First-principles data

* CHNH<sub>2</sub>(ads) → CNH<sub>2</sub>(ads) + H(ads) on the Ru(10-15) surface: r2SCAN+rVV10//rev-vdW-DF2 (remark: not checked against measurements) ΔE<sub>r</sub> (each adsorbed species calculated separately) -0.69 eV
* C–H bond scission of adsorbed CH to C* and H* on Mo(110): rev-vdW-DF2 (remark: not checked against measurements) ΔE<sub>r</sub> (each adsorbed species calculated separately) -0.01 eV